Computed values

compound & symmetry & system & theory & remark & result \\
\hline
Co6CuAg & Pmm2 & - & DFT (PBEsol) & - & heat of formation 0.23 eV/atom \\
Ti3Ir2CuGaAl2 & Amm2 & (010) surface, 6.2 Å film & DFT (PBEsol) & - & density of states within about 0.2 eV of the Fermi energy 0.742 states/eV per atom \\
TiCu$_{2}$Ge & P4/mmm & - & SevenNet-l3i5 (machine-learned potential) & - & heat of formation -0.19 eV/atom \\
Ti2Ru4PtAl3 & R3m & (11-20) surface, 8.5 Å film & DFT (PBEsol) & - & calculated electronic band gap 0.00 eV \\
Ti$_{5}$V$_{7}$(10$\bar{1}$0) surface & P$\bar{3}$m1 & 12.9 Å film & DFT (PBEsol) & - & surface formation energy 2.11 J/m2 \\
YFeC & P42/mmc & neutral Y vacancy, 24-atom cell & DFT (PBEsol) & - & density of states within about 0.4 eV of the Fermi energy 0.806 states/eV per atom; spin polarization near the Fermi level -33.55 %; total spin magnetic moment of the cell 9.684 μ_B; maximum site-projected spin moment 1.458 μ_B \\
wurtzite cadmium monoxide(11$\bar{2}$0) surface & - & 14.5 Å film & MS-PBEl & - & E$_{vac}$ − E$_{CBM}$ 5.00 eV \\
ZrCoZn(10$\bar{1}$0) surface & P$\bar{6}$2m & 11.7 Å film & DFT (r2SCAN) & - & vacuum work function 3.65 eV \\
Te$_{2}$Se & R3m & isolated sheet, 1 layer & HSEsol & doubtful & E$_{vac}$ − E$_{CBM}$ 4.89 eV \\
ordered CuIn$_{0.5}$Al$_{0.5}$Te$_{2}$(100) surface & I$\bar{4}$2m & 12.2 Å film & hybrid DFT (HSE06) & - & average nearest-neighbor distance 2.608 Å; extent of the slab's atomic coordinates along the surface normal 12.03 Å; shortest interatomic distance 2.529 Å \\
CrRh$_{2}$Ni$_{5}$ & Pbam & - & DFT (r2SCAN) & - & a-axis lattice constant 5.058 Å; cell parameter along the b axis 10.12 Å; c 3.556 Å \\
Sr$_{6}$SeTe$_{5}$(010) surface & C2/m & 6.9 Å film & hybrid DFT (HSE06) & - & E$_{vac}$ − E$_{CBM}$ 2.60 eV \\
CaMg2ZnN & P4/mmm & - & PET-MAD-S 1.6 (machine-learned potential) & - & G$_{Hill}$ 47.09 GPa; isotropic Young's modulus in the Voigt–Reuss–Hill (VRH) scheme 114.2 GPa; highest Γ-point phonon frequency of the simulation cell 481.4 cm^-1; Voigt-Reuss-Hill Poisson ratio ν$_{VRH}$ 0.213; v$_{L}$ (polycrystal) 6.397 km/s; S-wave velocity of the polycrystalline material 3.863 km/s \\
Zr$_{3}$ZnO & Cmcm & - & hybrid DFT (HSE06) & - & density of states within about 0.2 eV of the Fermi energy 0.445 states/eV per atom \\
La$_{8}$PtGe$_{5}$ & I$\bar{4}$ & point defect In$_{Ge}$ (site 2 of 2), 1 in 10 & DFT (r2SCAN) & - & a-axis lattice constant 9.311 Å; c 9.540 Å; average bond length at the dopant site (8 nearest neighbors) 3.337 Å; volume change per atom 1.051 % \\
Ti$_{5}$Si$_{3}$O & P6$_{3}$/mcm & point defect Zr$_{Ti}$ (8-fold site), 5% Zr & DFT (r2SCAN) & - & a-axis lattice constant 7.433 Å; c 5.165 Å; average bond length at the dopant site (8 nearest neighbors) 2.658 Å; volume change per atom 1.529 % \\
MoRuIrO6 & P3m1 & - & DFT (r2SCAN) & - & density of states within about 0.2 eV of the Fermi energy 0.252 states/eV per atom; spin polarization near the Fermi level 8.94 %; maximum site-projected spin moment 1.369 μ_B \\
HfPd$_{4}$Zn$_{5}$(110) surface & P4/mmm & 6.5 Å film & DFT (PBEsol) & - & vacuum work function 4.59 eV \\
ordered Cd$_{0.5}$Zn$_{1.5}$SiO$_{4}$ & Imm2 & point defect Sn$_{Si}$, 1 in 4 & DFT (r2SCAN) & - & a-axis lattice constant 5.863 Å; cell parameter along the b axis 5.973 Å; c 8.672 Å; average bond length at the dopant site (6 nearest neighbors) 2.062 Å; volume change per atom 4.738 % \\
BaMg2S3 & Immm & - & DFT (PBEsol) & - & atomic volume 22.5 Å³ per atom \\
MgTaVO$_{6}$ & Cm & - & PBEsol+U & - & hole conductivity effective mass (directional harmonic mean) 2.186 m0 \\
K$_{2}$Na$_{3}$AuO$_{4}$ & C2/m & - & GW (G0W0@r2SCAN) & - & calculated max. energy gap near E$_{F}$ 3.351 eV; calculated HOMO-LUMO energy gap ΔE$_{HL}$ 3.351 eV \\
Fe3RuGa2 & P1 & - & hybrid DFT (HSE06) & - & net spin moment 1.58 μ_B/atom \\
ScCoFeSi$_{2}$ & I$\bar{4}$m2 & point defect Mn$_{Fe}$, 1 in 5 & MACE-MPA-0 (machine-learned potential) & - & substitution energy 0.32 eV \\
Sc5TiAs6 & C2/m & (010) surface, 5.7 Å film & r2SCAN+SOC & - & density of states within about 0.2 eV of the Fermi energy 0.531 states/eV per atom \\
ScHf2NbO8 & C2 & N substituting for O (4-fold site), 1 in 16 & DSH & doubtful & calculated max. energy gap near E$_{F}$ 2.873 eV \\
IrRh$_{2}$Zn(100) surface & I$\bar{4}$m2 & 3.8 Å film & rVV10 & - & vacuum work function 5.09 eV \\
BaSe2O5 & C2/c & sheet, 2 layers & rVV10 & - & calculated lowest direct bandgap 3.033 eV \\
Sr2P & R-3m & (10-11) surface, 11.2 Å film & optB88-vdW & doubtful: it includes the strain energy of another functional's geometry & surface formation energy 0.54 J/m2 \\
SrGeF(11$\bar{2}$0) surface & R$\bar{3}$m & 4.1 Å film & WC & doubtful: it includes the strain energy of another functional's geometry & surface formation energy 0.60 J/m2 \\
VMo7 & P4/mmm & Fe substituting for Mo (site 2 of 4), 1 in 28 & DFT (PBEsol) & - & a-axis lattice constant 4.385 Å; c 6.195 Å; average bond length at the dopant site (8 nearest neighbors) 2.656 Å; volume change per atom -0.813 % \\
HfTa$_{2}$Mn$_{3}$(110) surface & P4/mmm & 8.6 Å film & DFT (r2SCAN) & - & surface formation energy 2.44 J/m2 \\